Simulation summary

| crystal | space group | system | theory | remark | result |
|---|---|---|---|---|---|
| AgAlGeO4 | I-4 | I-4 order with 33% unlike pairs | HSE06 hybrid DFT | - | density ρ 4.430 g/cm3; mean nearest-neighbor separation 1.814 Å; a 5.108 Å; lattice constant c 23.40 Å |
| PdMoTiHf | P4mm | +1.2% biaxial strain in the (001) plane | SCAN | - | calculated energy band gap 0.00 eV |
| Ru9Al | P-6m2 | - | DFT (PBEsol) | - | volume 13.4 A^3/atom |
| Fe2Pd7 | Fmmm | no spin | r2SCAN meta-GGA | doubtful: it includes the strain energy of another functional's geometry | ΔE relative to the FM-initialized calculation 2131 meV per Fe atom |
| Bi2Ag2Sr2Se3S3 | Pm | - | revTPSS | doubtful: it includes the strain energy of another functional's geometry | formation energy per atom -0.90 eV atom⁻¹ |
| Al3Ru6Y2B | P-6m2 | - | r2SCAN meta-GGA | - | density ρ 7.578 g/cm3; mean nearest-neighbor separation 2.479 Å; a 5.508 Å; lattice constant c 7.307 Å; average distance from the Ru site to its 8 nearest neighbors 2.589 Å |
| CF5NS2 | P-1 | +2% biaxial strain in the (100) plane | DFT-LDA | doubtful: the cell may not be fully relaxed | electron effective mass m* 5.71 m0 |
| TlAg2CsSe2 | P-3m1 | - | r2SCAN meta-GGA | - | elastic Debye temperature θD 164.5 K |
| BiTi2Zr2Sb | I4mm | - | HSE06 hybrid DFT | - | single-crystal elastic constant C33 179.1 GPa; single-crystal elastic constant C44 34.42 GPa; Poisson's ratio (Voigt–Reuss–Hill average) 0.330; longitudinal sound velocity vl (polycrystalline) 4.747 km/s; polycrystalline transverse sound velocity 2.389 km/s; elastic Debye temperature θD 289.6 K |
| double perovskite IrCaSr2O6 | - | - | OFR2 | not the ground state | net magnetic moment μ 0.29 Bohr magnetons per atom |
| lanthanum zirconate (La2Zr2O7) | C2/m | +3% biaxial strain in the (001) plane | HSE06 hybrid DFT | - | first-shell O bond distance (max.) 2.024 Å; strain component in the direction normal to (001) -3.837 % |
| RbO4Cl | P42/nmc | - | PBE0@PBE | - | calculated minimum direct energy gap 8.397 eV |
| Sn2Na4Ba2SeS5Te2 | Cm | - | DFT (PBEsol) | - | electron effective mass m* 0.74 m0 |
| BiScO3 | Cc | - | r2SCAN meta-GGA | - | calculated energy band gap 3.07 eV |
| C12H6N2O2S2 | P21/c | at 6 GPa | rev-vdW-DF2 | doubtful | electron effective mass m* 1.40 m0 |
| RhLaSi2 | Cmcm | - | DFT (PBEsol) | - | formation energy per atom -0.99 eV atom⁻¹ |
| Mg6Te5Se | C2/m | -2.4% uniaxial strain along [010] | LAK | - | volume 25.7 A^3/atom |
| Ta2ZrC | Cmmm | - | DFT (PBEsol) | - | calculated energy band gap 0.00 eV |
| Ag2GeS3 | Cmc21 | -1.2% uniaxial strain along [010] | PET-MAD-S 1.6 (machine-learned potential) | - | energy relative to the unstrained structure 0.391 meV per atom; σ_uniaxial (tensile > 0) -0.451 GPa |
| Ge4SeTe3 | Pmc21 | +3% biaxial strain in the (001) plane, other dimensions held | TM | - | calculated energy band gap 0.56 eV |
| CrZn2S4 | Ama2 | - | r2SCAN+rVV10 | doubtful: it includes the strain energy of another functional's geometry | formation energy per atom -0.57 eV atom⁻¹ |
| WNb2TiC4 | R3m | - | DFT (PBEsol) | - | K0 323 GPa |
| lithium nitridoferrate(II) (Li4FeN2) | Immm | - | r2SCAN+rVV10 | - | density of states within about 0.2 eV of the Fermi energy 0.347 states/eV per atom; spin polarisation of the electronic states near the Fermi level 62.34 %; largest single-site spin moment (m_max) 2.284 Bohr magnetons |
| Al2YLaO6 | P-3m1 | - | r2SCAN meta-GGA | - | formation energy per atom -3.47 eV atom⁻¹ |
| Y3ScGeBiTe2 | Pm | - | optB88-vdW | - | volume 28.1 A^3/atom |
| AgAcTeO6 | P312 | - | rMS-RPBEl | - | reflectance at 589 nm 24.42 %; real part of the complex refractive index at 589 nm 1.841; 589 nm extinction coefficient 1.293; real part of the complex refractive index at 193 nm 1.913; 193 nm extinction coefficient 0.314 |
| ZnMg4Se5 | R-3m | - | DFT (PBEsol) | - | energy at which optical absorption first reaches 10 per micrometre 2.874 eV; reflectance at 589 nm 27.80 %; real part of the complex refractive index at 589 nm 3.230; 589 nm extinction coefficient 0.042; real part of the complex refractive index at 193 nm 2.159; 193 nm extinction coefficient 2.276 |
| RhMnHf2 | P4/mmm | - | r2SCAN meta-GGA | - | volume 16.2 A^3/atom |
| W3Ta2MoAl2 | Pm | - | DFT (PBEsol) | - | density of states within about 0.2 eV of the Fermi energy 0.543 states/eV per atom |
| CdZnSeTe | R3m | on the lattice of MgZnSeTe | HSE06 hybrid DFT | - | calculated minimum direct energy gap 0.872 eV |
| Zn3STe2 | C222 | - | PBEsol+D3(BJ) | doubtful: it includes the strain energy of another functional's geometry | formation energy per atom -0.33 eV atom⁻¹ |
| SnBeCdMgS4 | I-4 | - | LMBJ | - | mh* (harmonic average over directions) 0.540 m0 |